Formula	Symmetry	Theory	Magnetization M [μB/atom]
Bi$_{6}$As$_{10}$O$_{23}$	P1	r2SCAN+rVV10	0.0